Calculated properties

We ran DFT-r2SCAN on Nb3 Pt2 Ti3 (R32, No. 155) and found that its Ti 3d PDOS at EF (states/eV/Ti atom) is 0.53, its Nb 4d PDOS at EF (states/eV/Nb atom) is 0.58 and its Pt 5d PDOS at EF (states/eV/Pt atom) is 0.18.
We ran DFT-r2SCAN on Co1 La5 Zn2 (Pbam, No. 55) and found that its La 5d PDOS at EF (states/eV/La atom) is 1.13, its La 4f PDOS at EF (states/eV/La atom) is 0.12, its Co 3d PDOS at EF (states/eV/Co atom) is 0.43 and its Zn 3d PDOS at EF (states/eV/Zn atom) is 0.014.
We ran DFT-r2SCAN on Hf1 Mn1 P1 (Pnma, No. 62) and found that its Hf 5d PDOS at EF (states/eV/Hf atom) is 0.23, its Mn 3d PDOS at EF (states/eV/Mn atom) is 0.32 and its P 3p PDOS at EF (states/eV/P atom) is 0.034.
When Au1 Pd1 Se4 (C2/m, No. 12) is calculated with DFT-r2SCAN, the Pd 4d PDOS at EF (states/eV/Pd atom) is 0.29, the Au 5d PDOS at EF (states/eV/Au atom) is 0.15 and the Se 4p PDOS at EF (states/eV/Se atom) is 0.37.
We ran DFT-r2SCAN on Cu1 Ga2 Zr1 (P4/mmm, No. 123) and found that its Zr 4d PDOS at EF (states/eV/Zr atom) is 0.73, its Cu 3d PDOS at EF (states/eV/Cu atom) is 0.13, its Ga 4s PDOS at EF (states/eV/Ga atom) is 0.014 and its Ga 4p PDOS at EF (states/eV/Ga atom) is 0.16.
When Ca1 In4 Rh2 Sr1 (Amm2, No. 38) is calculated with DFT-r2SCAN, the Sr 4d PDOS at EF (states/eV/Sr atom) is 0.31, the Ca 3d PDOS at EF (states/eV/Ca atom) is 0.26, the Rh 4d PDOS at EF (states/eV/Rh atom) is 0.48, the In 5s PDOS at EF (states/eV/In atom) is 0.049 and the In 5p PDOS at EF (states/eV/In atom) is 0.43.
When C1 Fe2 Ni1 Sc1 (P4/mmm, No. 123) is calculated with DFT-r2SCAN, the Sc 3d PDOS at EF (states/eV/Sc atom) is 0.52, the Fe 3d PDOS at EF (states/eV/Fe atom) is 0.55, the Ni 3d PDOS at EF (states/eV/Ni atom) is 0.59 and the C 2p PDOS at EF (states/eV/C atom) is 0.20.
We ran DFT-r2SCAN on As1 La2 O2 (I4/mmm, No. 139) and found that its La 5d PDOS at EF (states/eV/La atom) is 0.064, its La 4f PDOS at EF (states/eV/La atom) is 0.020, its As 4s PDOS at EF (states/eV/As atom) is 0.009, its As 4p PDOS at EF (states/eV/As atom) is 0.82 and its O 2p PDOS at EF (states/eV/O atom) is 0.019.
We ran DFT-r2SCAN on Pt2 Rh8 Sn1 (C2/m, No. 12) and found that its Rh 4d PDOS at EF (states/eV/Rh atom) is 1.39, its Pt 5d PDOS at EF (states/eV/Pt atom) is 1.01, its Sn 5s PDOS at EF (states/eV/Sn atom) is 0.060 and its Sn 5p PDOS at EF (states/eV/Sn atom) is 0.11.
We ran DFT-r2SCAN on Si1 Y2 Zn16 (R3m, No. 160) and found that its Y 4d PDOS at EF (states/eV/Y atom) is 0.57, its Zn 3d PDOS at EF (states/eV/Zn atom) is 0.006 and its Si 3p PDOS at EF (states/eV/Si atom) is 0.16.
We ran DFT-r2SCAN on As8 Au3 O10 Sm10 (I4/m, No. 87) and found that its Sm 5d PDOS at EF (states/eV/Sm atom) is 0.015, its Au 5d PDOS at EF (states/eV/Au atom) is 0.070, its As 4s PDOS at EF (states/eV/As atom) is 0.018, its As 4p PDOS at EF (states/eV/As atom) is 0.11 and its O 2p PDOS at EF (states/eV/O atom) is 0.002.
When TaMnCo (Imma) is calculated with DFT-r2SCAN, the Ta 5d PDOS at EF (states/eV/Ta atom) is 0.84, the Mn 3d PDOS at EF (states/eV/Mn atom) is 0.44 and the Co 3d PDOS at EF (states/eV/Co atom) is 0.61.
When Y3ScNi8 (R3m) is calculated with DFT-r2SCAN, the Y 4d PDOS at EF (states/eV/Y atom) is 0.32, the Sc 3d PDOS at EF (states/eV/Sc atom) is 0.42 and the Ni 3d PDOS at EF (states/eV/Ni atom) is 0.35.
We ran DFT-r2SCAN on Al12 Mg16 Ta1 (I4̄3m, No. 217) and found that its Ta 5d PDOS at EF (states/eV/Ta atom) is 1.91 and its Al 3p PDOS at EF (states/eV/Al atom) is 0.36.
We ran DFT-r2SCAN on Li3MnPtO6 (C2) and found that its Mn 3d PDOS at EF (states/eV/Mn atom) is 0.075, its Pt 5d PDOS at EF (states/eV/Pt atom) is 0.50 and its O 2p PDOS at EF (states/eV/O atom) is 0.16.
When Al3 Hf1 Ti2 (Cmmm, No. 65) is calculated with DFT-r2SCAN, the Hf 5d PDOS at EF (states/eV/Hf atom) is 0.78, the Ti 3d PDOS at EF (states/eV/Ti atom) is 1.04 and the Al 3p PDOS at EF (states/eV/Al atom) is 0.17.